Simulation summary

compound	system	method	remark	result
amorphous phase of In-Ga-Zn-O with 2:1:3 cation stoichiometry	O atom (bonded to 1 In and 2 Ga; 3.71 Å from the defect) at an O vacancy holding one H (charge +1; as H on metal; the missing O was bonded to 2 In and 1 Ga; nearest metals In at 2.1 Å, In at 2.3 Å, Ga at 2.7 Å, Zn at 3.0 Å and Ga at 3.2 Å)	LAK on r²SCAN geometries	such values missed their lab check; a learned potential made the glass; includes a lasting rearrangement of the glass	nuclear quadrupole coupling constant C_Q of ¹⁷O 4.59 MHz
a-InGaO (In:Ga = 1:5)	O atom (bonded to 3 Ga; 3.06 Å from the defect) (the lower in coupling of 2 such) at an O vacancy (charge 0; the missing O was bonded to 1 In and 2 Ga; nearest metals In at 1.8 Å, Ga at 1.8 Å, Ga at 3.0 Å, Ga at 3.1 Å and Ga at 3.5 Å)	r2SCAN	such values missed their lab check; a learned potential made the glass	nuclear quadrupole coupling constant C_Q of ¹⁷O 4.56 MHz; electric field gradient asymmetry parameter 0.74
amorphous form of InGaZnO4	O atom (bonded to 3 Ga; 3.97 Å from the defect) at an O vacancy (charge +2; the missing O was bonded to 1 In and 2 Zn; nearest metals Zn at 2.0 Å, In at 2.2 Å, Zn at 2.4 Å, Ga at 2.7 Å and Ga at 2.7 Å)	LAK on r²SCAN geometries	such values missed their lab check; a learned potential made the glass	nuclear quadrupole coupling constant C_Q of ¹⁷O 4.60 MHz
a-InGaO (In:Ga = 1:2)	O atom (bonded to 1 In and 2 Ga at 1.83 to 2.10 Å), defect-free, melt-quenched sample 8	HSE06 on r²SCAN geometries	such values missed their lab check; a learned potential made the glass	nuclear quadrupole coupling constant C_Q of ¹⁷O 5.56 MHz
amorphous In-Ga-Zn oxide (In:Ga:Zn = 1:3:6)	O atom (bonded to 1 Ga and 3 Zn; 3.33 Å from the defect) at an O vacancy holding one H (charge +1; as H on metal; the missing O was bonded to 2 Ga and 2 Zn; nearest metals Zn at 1.8 Å, Ga at 1.9 Å, Ga at 2.4 Å, Zn at 2.4 Å and Ga at 3.5 Å)	LAK on r²SCAN geometries	such values missed their lab check; a learned potential made the glass	nuclear quadrupole coupling constant C_Q of ¹⁷O -2.35 MHz
amorphous Ga-Zn oxide (Ga:Zn = 1:1)	O atom (bonded to 2 Ga and 1 Zn; 2.85 Å from the defect) at an O vacancy holding one H (charge -1; as H on metal; the missing O was bonded to 2 Ga and 1 Zn; nearest metals Ga at 1.9 Å, Zn at 2.1 Å, Ga at 2.6 Å, Zn at 3.0 Å and Zn at 3.1 Å)	HSE06 on r²SCAN geometries	such values missed their lab check; a learned potential made the glass; metals trap two of the electrons	nuclear quadrupole coupling constant C_Q of ¹⁷O 4.70 MHz
a-GaZnO (Ga:Zn = 5:1)	O atom (bonded to 3 Ga; 2.67 Å from the defect) at interstitial H (charge -1; as a hydroxyl; nearest metals Ga at 2.4 Å, Ga at 2.5 Å, Ga at 2.8 Å, Ga at 3.0 Å and Ga at 3.2 Å)	HSE06 on r²SCAN geometries	such values missed their lab check; a learned potential made the glass; metals trap two of the electrons; includes a lasting rearrangement of the glass	nuclear quadrupole coupling constant C_Q of ¹⁷O 5.23 MHz
a-InGaO (In:Ga = 1:1)	O atom (bonded to 2 In and 1 Ga; 2.49 Å from the defect) at an O vacancy with one H 3.0 Å away (charge +1; as H on metal; the missing O was bonded to 2 In and 2 Ga; the metals nearest to the vacant site are In at 2.2 Å, Ga at 2.4 Å, Ga at 2.4 Å, In at 2.8 Å and Ga at 3.4 Å)	HSE06 on r²SCAN geometries	such values missed their lab check; a learned potential made the glass	nuclear quadrupole coupling constant C_Q of ¹⁷O 5.56 MHz
amorphous In-Ga-Zn oxide (In:Ga:Zn = 3:1:1)	O atom (bonded to 2 In, 1 Ga and 1 Zn at 1.87 to 2.45 Å), defect-free, quenched sample 8	HSE06 on r²SCAN geometries	such values missed their lab check; a learned potential made the glass	nuclear quadrupole coupling constant C_Q of ¹⁷O -4.33 MHz
a-InZnO (In:Zn = 2:1)	O atom (neighbours Zn at 2.06 Å (which has 4 O), In at 2.14 Å (3 O), In at 2.18 Å (6 O), In at 2.22 Å (6 O); 2.82 Å from the defect) at an O vacancy holding one H (charge -1; as H on metal; the missing O was bonded to 3 In; nearest metals In at 1.8 Å, In at 2.1 Å, In at 2.7 Å, In at 3.5 Å and In at 3.6 Å)	r2SCAN	such values missed their lab check; a learned potential made the glass; it may ionize in a larger cell; metals trap two of the electrons, and in HSE06 such forms are almost never as stable as charge +1; the sign means little, as η is near 1	nuclear quadrupole coupling constant C_Q of ¹⁷O 1.20 MHz; electric field gradient asymmetry parameter 0.95
amorphous phase of In-Ga-Zn-O with 2:3:1 cation stoichiometry	O atom (bonded to 1 In, 2 Ga and 1 Zn at 1.85 to 2.33 Å), defect-free, melt-quenched sample 4	r2SCAN	such values missed their lab check; a learned potential made the glass	nuclear quadrupole coupling constant C_Q of ¹⁷O 2.60 MHz; electric field gradient asymmetry parameter 0.54
amorphous phase of In-Ga-Zn-O with 3:2:1 cation stoichiometry	O atom (bonded to 2 In, 1 Ga and 1 Zn; 3.36 Å from the defect) at an O vacancy (charge 0; the missing O was bonded to 2 In and 1 Ga; nearest metals In at 1.5 Å, In at 1.8 Å, Ga at 2.2 Å, In at 3.6 Å and Ga at 3.7 Å)	LAK on r²SCAN geometries	such values missed their lab check; a learned potential made the glass; the structure isn't a minimum in HSE06	nuclear quadrupole coupling constant C_Q of ¹⁷O 2.92 MHz
amorphous In-Ga-Zn oxide (In:Ga:Zn = 4:1:1)	O atom (bonded to 4 In at 2.10 to 2.25 Å), defect-free, quenched sample 7	r2SCAN	such values missed their lab check; a learned potential made the glass	nuclear quadrupole coupling constant C_Q of ¹⁷O -2.24 MHz; electric field gradient asymmetry parameter 0.83
a-InZnO (In:Zn = 5:1)	O atom (bonded to 3 In; to 4 In without the defect; 2.02 Å from the defect) at an O vacancy holding one H (charge +1; as H on metal; the missing O was bonded to 3 In; nearest metals In at 1.9 Å, In at 2.0 Å, In at 2.1 Å, Zn at 3.5 Å and In at 3.5 Å)	r2SCAN	such values missed their lab check; a learned potential made the glass	nuclear quadrupole coupling constant C_Q of ¹⁷O -3.75 MHz; electric field gradient asymmetry parameter 0.61
amorphous Ga-Zn oxide (Ga:Zn = 2:1)	O atom (bonded to 2 Ga and 1 Zn; 3.75 Å from the defect) at interstitial H (charge +1; as a hydroxyl; nearest metals Ga at 2.4 Å, Zn at 2.5 Å, Ga at 2.6 Å, Ga at 3.0 Å and Ga at 3.1 Å)	HSE06 on r²SCAN geometries	such values missed their lab check; a learned potential made the glass	nuclear quadrupole coupling constant C_Q of ¹⁷O 5.39 MHz
a-InZnO (In:Zn = 1:2)	O atom (neighbours Zn at 1.91 Å (which has 4 O), Zn at 1.98 Å (5 O), In at 2.06 Å (3 O); 1.89 Å from the defect) at an O vacancy with one H 4.2 Å away (charge -1; as H on metal; the missing O was bonded to 2 In and 2 Zn; the metals nearest to the vacant site are In at 1.6 Å, Zn at 2.0 Å, Zn at 2.5 Å, In at 3.1 Å and Zn at 3.3 Å)	r2SCAN	such values missed their lab check; a learned potential made the glass; it may ionize in a larger cell; metals trap two of the electrons, and in HSE06 such forms are almost never as stable as charge +1	nuclear quadrupole coupling constant C_Q of ¹⁷O 4.77 MHz; electric field gradient asymmetry parameter 0.48
amorphous phase of In-Ga-Zn-O with 1:3:2 cation stoichiometry	O atom (bonded to 1 In and 2 Ga; 3.92 Å from the defect) (the lower in coupling of 2 such) at interstitial H (charge +1; as a hydroxyl; nearest metals Ga at 2.4 Å, Ga at 2.5 Å, Ga at 2.5 Å, Zn at 2.6 Å and In at 3.1 Å)	r2SCAN	such values missed their lab check; a learned potential made the glass	nuclear quadrupole coupling constant C_Q of ¹⁷O 4.88 MHz; electric field gradient asymmetry parameter 0.23
a-InGaO (In:Ga = 3:1)	O atom (bonded to 3 In and 1 Ga; 2.57 Å from the defect) at an O vacancy (charge +2; the missing O was bonded to 2 In and 2 Ga; nearest metals Ga at 2.0 Å, Ga at 2.1 Å, In at 2.6 Å, In at 2.7 Å and In at 3.6 Å)	LAK on r²SCAN geometries	such values missed their lab check; a learned potential made the glass	nuclear quadrupole coupling constant C_Q of ¹⁷O -2.37 MHz
a-GaZnO (Ga:Zn = 1:2)	O atom (bonded to 4 Zn; 3.39 Å from the defect) at an O vacancy holding one H (charge -1; as H on metal; the missing O was bonded to 4 Zn; nearest metals Zn at 1.7 Å, Zn at 2.0 Å, Zn at 2.3 Å, Zn at 2.7 Å and Zn at 3.3 Å)	HSE06 on r²SCAN geometries	such values missed their lab check; a learned potential made the glass; it may ionize in a larger cell; metals trap two of the electrons, and in HSE06 such forms are almost never as stable as charge +1; includes a lasting rearrangement of the glass	nuclear quadrupole coupling constant C_Q of ¹⁷O -2.69 MHz
amorphous In2O3	O atom (bonded to 3 In; 3.87 Å from the defect) at interstitial H (charge -1; as a hydroxyl; nearest metals In at 2.6 Å, In at 2.7 Å, In at 2.7 Å, In at 2.9 Å and In at 2.9 Å)	HSE06 on r²SCAN geometries	such values missed their lab check; a learned potential made the glass; metals trap two of the electrons, and in HSE06 such forms are almost never as stable as charge +1; includes a lasting rearrangement of the glass	nuclear quadrupole coupling constant C_Q of ¹⁷O 5.11 MHz
amorphous In-Zn oxide (In:Zn = 1:5)	O atom (bonded to 2 In and 2 Zn; 3.00 Å from the defect) at an O vacancy holding one H (charge -1; as H on metal; the missing O was bonded to 2 In and 1 Zn; nearest metals In at 1.7 Å, Zn at 1.8 Å, In at 2.6 Å, Zn at 2.8 Å and In at 3.0 Å)	LAK on r²SCAN geometries	such values missed their lab check; a learned potential made the glass; it may ionize in a larger cell; metals trap two of the electrons, and in HSE06 such forms are almost never as stable as charge +1	nuclear quadrupole coupling constant C_Q of ¹⁷O 2.14 MHz
amorphous In-Ga-Zn oxide (In:Ga:Zn = 1:2:1)	O atom (bonded to 2 Ga and 1 Zn at 1.84 to 2.02 Å), defect-free, quenched sample 6	r2SCAN	such values missed their lab check; a learned potential made the glass	nuclear quadrupole coupling constant C_Q of ¹⁷O 4.16 MHz; electric field gradient asymmetry parameter 0.10
amorphous In-Zn oxide (In:Zn = 1:1)	O atom (bonded to 3 In and 1 Zn at 1.95 to 2.18 Å), defect-free, quenched sample 7	r2SCAN	such values missed their lab check; a learned potential made the glass; the sign means little, as η is near 1	nuclear quadrupole coupling constant C_Q of ¹⁷O -1.61 MHz; electric field gradient asymmetry parameter 0.95
amorphous phase of In-Ga-Zn-O with 1:1:4 cation stoichiometry	O atom (bonded to 1 In and 3 Zn at 1.97 to 2.26 Å), defect-free, melt-quenched sample 5	r2SCAN	such values missed their lab check; a learned potential made the glass	nuclear quadrupole coupling constant C_Q of ¹⁷O 2.66 MHz; electric field gradient asymmetry parameter 0.17